We ran r2SCAN+U on NiY$_{2}$CaO$_{5}$ (space group Pnma, orthorhombic) and found that its magnetic moment is 0.00 μ_B/atom.

When FeMnF$_{6}$ (space group C2/c, monoclinic) is calculated with r2SCAN+U, the calculated E$_{g}$^dir is 1.27 eV.

When IrNi$_{11}$ (space group P-3m1, trigonal) is calculated with DFT-r2SCAN (remark: the magnetic order is undecided), the magnetic moment is 0.74 μ_B/atom.

When a (0 0 1) slab of BaSbTe$_{3}$ (space group P2$_{1}$2$_{1}$2$_{1}$, orthorhombic) is calculated with DFT-r2SCAN, the surface energy per unit area is 0.32 J/m².